DFT results

[a symmetry test for piezoelectricity] ordered Cs0.5Li0.5Cl (space group #129): unsigned longitudinal piezoelectric modulus d in the c direction = 0.0 pC/N, maximum electromechanical coupling coefficient k_t² = 0.0 %, piezoelectric charge coefficient d_33 along the direction of its maximum = 0.0 pC/N, piezoelectric coefficient e_33 along the direction of its maximum = 0.00 C/m², maximum effective transverse piezoelectric coefficient e31,f = 0.00 C/m², maximum piezoelectric voltage constant g_33 = 0 mV m/N
[r2SCAN, for one domain at 0 K] O24 Ti1 Zr11 (space group #1): unsigned longitudinal piezoelectric modulus d in the c direction = 2.3 pC/N